Formula, Symmetry, Case, Theory, Remark, Conduction-band effective mass [m_e]
Sc4SeSTe4, Pm, -, OFR2, -, 0.55
Cd2Sn3S3Se2, R-3m, -, vdW-DF, -, 0.18
wurtzite MgTe, P63mc, -, PBEsol, -, 0.17
IrSeF, P3m1, -, rev-vdW-DF2, doubtful, 0.88
C6H8Tl2O4, P-1, -, r2SCAN+D3(BJ), -, 0.66
Ge2H6O2S, Cmcm, -, HSE06+D3, -, 0.77
lithium niobate-type zinc metagermanate, -, at p = 1.5 GPa, PBEsol, -, 0.22
carbon dioxide-III, Cmce, -, rev-vdW-DF2, -, 0.73
ScCuOSe, R-3m, -, r2SCAN, -, 1.26
β-lead monoxide, Pbcm, biaxially strained by +1.2% in the (100) plane, r2SCAN+rVV10, -, 0.34
YSc2In2N5, C2/m, -, r2SCAN, -, 0.72
C2F6Hg2O6S2, P-1, at p = 1.5 GPa, optB88-vdW, doubtful, 6.30